{"formula": "Zr3FeCo2Ga3", "sg": "P-62m, #189", "xc": "DFT (LDA)", "remark": "doubtful: it includes the strain energy of another functional's geometry", "ΔEf [eV/atom]": -0.60}
{"formula": "WCrCo2", "sg": "P4/mmm", "case": "Ta substituting for W, 1 in 8", "xc": "SevenNet-0 (machine-learned potential)", "ΔE_sub [eV]": -0.14}
{"formula": "V2Cr3", "sg": "I4/mmm, #139", "case": "neutral Cr vacancy (Vac_Cr) (14-fold site), 25-atom simulation cell", "xc": "AM05", "density of electronic states g(E) within roughly 0.4 eV on either side of the Fermi level [states/eV per atom]": 0.952}
{"formula": "Cd3ZnO4", "sg": "Cmmm", "xc": "DFT-PBEsol", "bulk modulus [GPa]": 136}